Crystal	System	Theory	Remark	log₁₀[k∞(100 °C)/(cm³ molec⁻¹ s⁻¹)]	log₁₀[k∞(200 °C)/(cm³ molec⁻¹ s⁻¹)]	log₁₀[k∞(300 °C)/(cm³ molec⁻¹ s⁻¹)]	log₁₀[k∞(400 °C)/(cm³ molec⁻¹ s⁻¹)]
NbBr5 + Si2Cl6 → Nb(SiCl3)Br4 + SiBrCl3 (silylation, gas phase)	-	transition-state theory with Eckart tunneling on ωB97M-V//ωB97X-D3(BJ)	not checked against measurements	-41.1	-35.8	-32.4	-29.9
gas-phase abstraction Pt(CH3)3Cp + NH2 → Pt(CH2)(CH3)2Cp + NH3	-	transition-state theory with Eckart tunneling on PW6B95-D3(BJ)//ωB97X-D3(BJ)	not checked against measurements	-15.3	-15.0	-14.7	-14.5
the gas-phase protolysis SiH2(N(CH3)2)(OCH3) + CH3OH → SiH(N(CH3)2)(OCH3)2 + H2	-	transition-state theory with Eckart tunneling on r2SCAN-D4//ωB97X-D3(BJ)	the same calculation in ωB97M-V missed its lab check on rates	-27.2	-24.7	-23.0	-21.8
the gas-phase ligand exchange SiHCl2CH3 + Al(CH3)3 → SiCl2(CH3)2 + AlH(CH3)2	-	transition-state theory with Eckart tunneling on r2SCAN-D4//ωB97X-D3(BJ)	not checked against measurements	-26.4	-24.2	-22.7	-21.6
gas-phase reaction Mo(cyclo[CH2CHCHCHCHCHCH])(CO)2 + Si(CH3)(OSiH3)3 → Mo(cyclo[CH2CHCHCHCHCHCH])(Si(OSiH3)3)(CH3)(CO)2	second reactant: a molecular model of a methyl; surface modeled: a low-k organosilicate	transition-state theory with Eckart tunneling on r2SCAN-D4//ωB97X-D3(BJ)	not checked against measurements	-20.9	-20.2	-19.8	-19.4
gas-phase protolysis MgCp2 + HI → MgCpI + CpH	-	transition-state theory with Eckart tunneling on PBE0-D3(BJ)//ωB97X-D3(BJ)	the same calculation in ωB97M-V missed its lab check on rates	-15.4	-14.8	-14.4	-14.1
gas-phase proton-transfer reaction CrO2Cl2 + HI → CrO2ClI + HCl	-	transition-state theory with Eckart tunneling on PW6B95-D3(BJ)//ωB97X-D3(BJ)	the same calculation in ωB97M-V missed its lab check on rates	-23.5	-21.3	-19.8	-18.8
ligand redistribution RuOF4(g) + Al(C2H5)3(g) → RuO(C2H5)F3(g) + Al(C2H5)2F(g)	-	transition-state theory with Eckart tunneling on PBE0-D3(BJ)//ωB97X-D3(BJ) (ωB97X-V for some structures)	not checked against measurements; overstated, as the saddle lies below the reactants	-9.6	-10.2	-10.9	-11.5
gas-phase protolytic ligand exchange between AlF3 and CH3C(O)OH forming Al(CH3C(O)O)F2 and HF	-	transition-state theory with Eckart tunneling on r2SCAN-D4//ωB97X-D3(BJ)	the same calculation in ωB97M-V missed its lab check on rates; in ωB97M-V at 300 °C it's limited by collisions, so only an upper bound; overstated, as the saddle lies below the reactants; the pair may be trapped as a complex	-9.4	-9.4	-9.5	-9.8
gas-phase proton-transfer reaction RuOF4 + HCOOH → RuO(HCOO)F3 + HF	-	transition-state theory with Eckart tunneling on PW6B95-D3(BJ)//ωB97X-D3(BJ) (ωB97X-V for some structures)	the same calculation in ωB97M-V missed its lab check on rates; overstated, as the saddle lies below the reactants	-12.0	-12.4	-12.7	-12.9